Simulation summary

[SG4] In3Al2P2N2As (Pm), +1% uniaxial strain along [001]: volume = 19.3 Å³ per atom
[r2SCAN+D3(BJ)] tetragonal PbCuSeF (P4/nmm): volume = 18.1 Å³ per atom
[PBEsol] LiLaTi2O6 (R3) (remark: doubtful): hole mass (harmonic mean over directions) = 2.968 m_e
[r2SCAN] Ba4Sr3MgGe4 (Pm), +1.5% biaxial strain in the (001) plane: theoretical smallest direct gap = 0.388 eV
[HSE06] orthorhombic YSc2Si4 (Immm): density of states within about 0.2 eV of the Fermi level = 0.285 states/eV per atom, shear modulus (Hill average) = 67.62 GPa, Young's modulus (Hill average) = 167.2 GPa, Poisson's ratio (Hill average) = 0.236, longitudinal speed of sound in a polycrystal = 7.200 km/s, transverse speed of sound in a polycrystal = 4.231 km/s
[PET-OMat-S (machine-learned potential)] tetragonal Fe2Ni12GaGe (I4/mmm): lowest optical phonon at the zone centre (negative if imaginary) = 121.5 cm⁻¹
[PET-OMAD-S (machine-learned potential)] rhombohedral In4Al3N4Sb3 (R3m): formation energy = -0.04 eV per atom
[rMGGAC] rhombohedral CuO (R3m): density of states within about 0.2 eV of the Fermi level = 1.129 states/eV per atom